Simulation summary

crystal, system, functional, remark, C_Q (e²qQ/h) of ⁶⁷Zn [MHz], EFG asymmetry parameter η
amorphous InGaZnO4 cooled from the melt at 270 K/ps, "Zn atom (bonded to 4 O at 1.95 to 2.08 Å), sample 2, generated by quenching, no defect introduced", r²SCAN, such values missed their lab check; a learned potential made the glass, 23.9, 0.54